r2SCAN+rVV10 run on Ag3SbSe4 (I-42m) (remark: has imaginary modes; may be too low, without LO-TO splitting) finished: largest phonon frequency in the Brillouin zone = 237 cm⁻¹
DFT (r2SCAN) run on orthorhombic BaCaV2O7 (Pnma, #62) finished: Ba a-axis RMS displacement at 298 K = 0.091 Å, u_rms(Ba) along b at 298 K = 0.142 Å, rms displacement of Ba along c at 298 K = 0.111 Å, Ca a-axis RMS displacement at 298 K = 0.109 Å, u_rms(Ca) along b at 298 K = 0.087 Å, rms displacement of Ca along c at 298 K = 0.130 Å
HSE06+SOC run on triclinic Ba4Bi2O9 (P-1, #2), conduction electrons finished: S at carrier concentration 1e+18 cm⁻³ and T = 900 K = -618 μV K⁻¹, S at carrier concentration 1e+19 cm⁻³ and T = 900 K = -421 μV K⁻¹, S at carrier concentration 1e+20 cm⁻³ and T = 900 K = -229 μV K⁻¹, S at carrier concentration 1e+21 cm⁻³ and T = 900 K = -65 μV K⁻¹
r2SCAN+rVV10 run on monoclinic C5H8O5 (C2, #5) finished: formation energy from the elements = -0.66 eV atom⁻¹